DFT results

DFT (PBEsol) predicts that the (001) surface of TaNi (P4/nmm) (5.8 Å film) has a density of electronic states g(E) within roughly 0.2 eV on either side of the Fermi level of 1.643 states/eV per atom.